Within PBEsol ΔSCF on r2SCAN+rVV10 geometries, a surface Ti atom (bonded to 8 Si, and to C and Co of the adsorbate; 0.1 Å below the adsorbate-free surface's top heavy atom) beside reacted Co(CO)3(NO) (split into C3CoO3 (on Si and Ti), N (on Si and Ti) and O (on Si and Ti)) on pristine (001) facet of C54-type TiSi2 (coverage 0.64 × 10¹⁴ cm⁻²) (remark: its lab check passed, but had no case like this; the thin slab distorts; the surface is metastable, as it has a lower form; its calibration, in a metal, may not carry over; other products may be lower) is found to have a binding energy of the Ti 2p3/2 photoemission line (zero at the Fermi level, calibrated using one measured line) of 453.86 eV.
A surface Ti atom (bonded to H and 5 N; 0.1 Å below the adsorbate-free surface's top heavy atom; one of 2 alike) beside intact adsorbed SiH3(NMe2) on bare TiN(100) (coverage 0.86 per nm²) was studied in RPBE ΔSCF on r2SCAN+rVV10 geometries (remark: its lab check passed, but had no case like this; its calibration, in a metal, may not carry over), where its binding energy of the Ti 2p3/2 photoemission line (zero at the Fermi level, calibrated using one measured line) equals 454.80 eV.
A surface Ti atom (bonded to 5 O, and to O of the adsorbate; 1.5 Å below the adsorbate-free surface's top heavy atom) beside the adsorbed product of the step O-Ti(OtBu)3* + H2O → O-Ti(OH)(OtBu)2* + tBuOH (earlier: Ti(OtBu)4 binds at O-H and loses OtBu as tBuOH) on hydroxylated anatase TiO2(001) at a terminal OH coverage of 4.7 nm⁻² (coverage 0.78 × 10¹⁴ cm⁻²) was studied in PBEsol ΔSCF on r2SCAN+rVV10 geometries (remark: its lab check passed, but had no case like this; the real surface's full reconstruction is left out; its calibration, in a metal, may not carry over; the product may have lower forms; less sure for a transition metal in a compound), where its EB(Ti 2p3/2) (adsorbate-free surface E_vac = 0, calibrated to one experimental line) equals 462.94 eV.